At the DFT-HSE06 level, vanadium at the Si position in sinoite (Si<sub>2</sub>N<sub>2</sub>O) (charge -2, spin 3/2, about C1 symmetry, nucleus: Si with 1 O at 1.64 Å and 3 N at 1.65 to 1.76 Å, 3.28 Å from the atom with the most spin) (remark: the isotropic part lacks core polarization) shows a principal ²⁹Si hyperfine value (smallest in size) of -13.7 MHz, a principal ²⁹Si hyperfine value (middle in size) of -14.2 MHz and a principal ²⁹Si hyperfine value (largest in size) of -16.0 MHz.

At the DFT-HSE06 level, the Ca–Cd complex (Ca<sub>Ga</sub>–Cd<sub>Ga</sub>) in wurtzite GaN (energetically preferred configuration in each charge state) (remark: the spin is unsure; not checked against measurements) shows a relaxation volume (charge +1, Fermi level at the valence band top) of 20.3 Å³, a relaxation volume (charge +1, Fermi level at the conduction band bottom) of 26.4 Å³, a slope of the formation energy with tensile biaxial strain in the (001) plane (charge +1, Fermi level at the valence band top) of -446 meV/%, a slope of the formation energy with tensile strain under uniaxial stress along [100] (charge +1, Fermi level at the valence band top, minimum over orientations) of -173 meV/% and a slope of the formation energy with tensile strain under uniaxial stress along [100] (charge +1, Fermi level at the valence band top, maximum over orientations) of -112 meV/%.

At the PBEsol ΔSCF on r2SCAN+rVV10 geometries level, a C atom (bonded to H and 2 C, and to Hf of the surface; one of 3 alike) of intact adsorbed MgCp2 on bare monoclinic HfO2(-111) (coverage 0.76 per nm²) (remark: not checked against measurements; partly dissociated, with a bond stretched by over 18%) shows a core-level C 1s binding-energy shift (relative to C bonded to H, 2 C and Mg in gaseous MgCp2) of -0.86 eV.

According to PBEsol on HSE06 geometries, the Ag–Mg complex (Ag<sub>Zn</sub>–Mg<sub>Zn</sub>) in wurtzite ZnO [P6<sub>3</sub>mc] (charge 0, spin 1/2, about C1 symmetry, nucleus: O with 3 Zn at 1.94 Å and 1 Ag at 2.29 Å, 2.29 Å from the atom with the most spin) has an isotropic ¹⁷O hyperfine coupling a of -11.2 MHz, an axial ¹⁷O hyperfine coupling b (A∥ = a + 2b) of -12.9 MHz, a quadrupole coupling eQVzz/h of ¹⁷O of 1.06 MHz and a net spin on the atom (in its Voronoi cell) of 0.080 electrons.

According to DD-RSH-CAM, Bi at the Cd position in cubic CdMg<sub>3</sub>Te<sub>4</sub> [P-43m] (ordered alloy) (remark: spin-orbit coupling matters here, and is left out) has a transition level above valence band (+1/0) of 2.14 eV, a transition level below conduction band (+1/0) of 1.22 eV, a transition level above valence band (0/-1) of 2.54 eV and a transition level below conduction band (0/-1) of 0.81 eV.

According to DFT-r2SCAN, the C–vacancy complex (C<sub>Al</sub>–V<sub>O</sub>) in alpha-Al<sub>2</sub>O<sub>3</sub> (spin state with total moment 2 μB for defect charge -1 and 1 μB for defect charge -2) (remark: the same atoms are lower as another defect; it has rearranged away from the named sites; this method missed its lab check) has a transition level above valence band (-1/-2) of 3.85 eV and a transition level below conduction band (-1/-2) of 3.30 eV.

At the DFT-HSE06 level, Y on Zr's site next to a vacancy of O in HfZrO4 [Pc] (on the O site with 1 Hf + 2 Zr neighbours at a mean 2.11 Å, net spin 1 μB at charge +2 and 0 μB at charge +1) (remark: from an extrapolated curve; such values missed their lab check) shows a relaxation energy (charge +2, from the geometry of charge +1) of 1.04 eV and a Huang Rhys factor (charge +2, from the geometry of charge +1) of 31.

According to rev-vdW-DF2//r2SCAN+rVV10, the reaction W(CO)* → W(CO)(g) at the added W atom (originally bonded to 4 W) on W(110) with a single adatom (1.77 nm² slab cell) (remark: not checked against measurements; a state may be metastable) has a desorption energy of the etch product of 8.27 eV.

According to DFT-r2SCAN, an In atom (bonded to 5 O; 3.05 Å from the defect) at an O vacancy (charge +2; the missing O was bonded to 2 In and 1 Zn; nearest metals Zn at 2.3 Å, In at 2.3 Å, In at 2.8 Å, In at 3.1 Å and In at 3.2 Å) in amorphous In-Ga-Zn oxide (In:Ga:Zn = 2:1:3) (remark: such values missed their lab check, which had only other elements; a learned potential made the glass) has a quadrupole coupling C_Q of ¹¹⁵In of 277 MHz and a field-gradient asymmetry η of 0.40.

At the ωB97M-V/C-PCM//B3LYP-D4 level, aqueous-phase rupture of the Si–O linkage by H2O in gallium silicate modeled as the cluster SiF<sub>3</sub>-OGa(OH)<sub>2</sub>(H<sub>2</sub>O) (3 additional explicit water molecules, pure water, associative mechanism) (remark: this method missed its lab check; includes the metal's uptake of water; the metal may hold too few waters; forms with a further bridge, which can be much lower, were left out) shows a Gibbs energy of the reactant complex relative to the separated reactants (25 °C) of -18.7 kJ/mol, a Gibbs energy of the first transition state relative to the separated reactants (Si-O forms and H transfer, 25 °C) of 13.3 kJ/mol, a Gibbs energy of the first intermediate relative to the separated reactants (adduct, 25 °C) of -7.8 kJ/mol, a Gibbs energy of the second transition state relative to the separated reactants (H transfer, 25 °C) of 14.4 kJ/mol, a Gibbs energy of the second intermediate relative to the separated reactants (adduct, 25 °C) of -4.6 kJ/mol and a Gibbs energy of the third transition state relative to the separated reactants (Si-O breaks, 25 °C) of 20.4 kJ/mol.

At the DFT-PBEsol level, the band of the bend of OH bonded to Ga and In (the higher in wavenumber of 2 such; one mode per cell) at the reacting site before the step O-H* + O-SiMe2(NMe2)* → (O)2SiMe2* + HNMe2 (earlier: SiMe2(NMe2)2 binds at O-H and loses NMe2 as HNMe2) on amorphous InGaZnO<sub>4</sub> surface with 6.9 OH groups per nm² (1.2 nm² per periodic cell) (remark: such values missed their lab check in r2SCAN+rVV10; one small patch, and a learned potential made the glass) shows a harmonic wavenumber of 1328 cm-1.

According to HSE06 on r2SCAN geometries, an O atom (bonded to 3 Zn; 3.11 Å from the defect) at an O vacancy holding one H (charge -1; as H on metal; the missing O was bonded to 2 Ga and 1 Zn; nearest metals Ga at 1.7 Å, Zn at 1.9 Å, Ga at 2.5 Å, Zn at 3.2 Å and Ga at 3.3 Å) in amorphous In-Ga-Zn oxide (In:Ga:Zn = 1:3:6) (remark: such values missed their lab check; a learned potential made the glass; it may ionize in a larger cell; metals trap two of the electrons, and in HSE06 such forms are almost never as stable as charge +1) has a quadrupole coupling C_Q of ¹⁷O of 4.71 MHz.

According to HSE06 on r2SCAN geometries, a Ga atom (bonded to 4 O; 3.40 Å from the defect) at interstitial H (charge -1; as H on metal; nearest metals Zn at 1.7 Å, In at 1.8 Å, Ga at 2.8 Å, Ga at 2.9 Å and Ga at 3.4 Å) in amorphous mixed oxide of indium, gallium and zinc in the atomic proportions 1:4:1 (remark: such values missed their lab check; a learned potential made the glass; usually not the lowest form at this charge) has a quadrupole coupling C_Q of ⁷¹Ga of 15.3 MHz.

At the r2SCAN+rVV10 level, Hf(NEtMe)4 adsorbed on bare MgO(100) (intact molecule, surface coverage 0.71 nm^-2) shows a deformation energy of the surface of 0.80 eV, a deformation energy of the adsorbate of 1.61 eV, an interaction energy of the deformed adsorbate and surface of -4.14 eV and a nonlocal dispersion term of the adsorption energy of -1.06 eV.

At the DFT-HSE06 level, near-interface O interstitial in the o-HfO<sub>2</sub>(100)/a-SiO<sub>2</sub> stack (5.6 Å into the orthorhombic HfO2 from interface 2, bonded to 3 Hf + 1 O at charge 0, bonded to 3 Hf at charge -2) (remark: one site in one model) shows a net spin moment (charge state -2) of 0.00 μB, a length of the O atom's shortest bond, to Hf (charge state -2) of 2.062 Å and an intrinsic atomic orbital (IAO) charge of the O atom (charge state -2) of -0.75 e.

According to rev-vdW-DF2, a single Pd_ad on clean W<sub>2</sub>N(001) (β-Mo<sub>2</sub>N type, tetragonal) (remark: the surface is metastable, as it has a lower form) has a distance to the nearest W atom (at its lowest site) of 2.73 Å, a height above the clean surface's outermost atom (at its lowest site) of 1.53 Å, a Bader charge (at its lowest site) of -0.53 e and a magnitude of its Hirshfeld spin moment (at its lowest site) of 0.00 μB.